[DFT (r2SCAN)] cubic InHfCo2 (Fm-3m): density = 11.19 g/cm³, decomposition energy (negative if stable) = -58 meV/atom, cohesive energy per atom = 4.86 eV per atom, DOS(EF) = 0.27 per eV per atom